When wurtzite gallium arsenide (P63mc) (+1.2% biaxial strain in the (0001) plane) is calculated with PBE+D3(BJ), the softest optical mode frequency at q = 0 (negative if unstable) is 52.26 1/cm. We ran LDA on FeNi3B2 (Fmm2) and found that its net magnetic moment μ is 0.32 μ_B/atom.